Computed values

| formula | symmetry | case | functional | remark | ⁷⁵As isotropic hyperfine coupling constant a_iso [MHz] | axial hyperfine interaction parameter b for ⁷⁵As (where A∥ = a + 2b) [MHz] |
|---|---|---|---|---|---|---|
| zinc-blende GaAs | F-43m | Ga on As's site next to Si on As's site, charge +1, spin 1, about Cs symmetry, nucleus: As with 4 Ga at 2.45 to 2.48 Å, 3.88 Å from the atom with the most spin, mean of 2 alike | DD-PBE0 on HSE06 geometries | the ground state is unsure; the isotropic part lacks core polarization | 11.2 | 7.21 |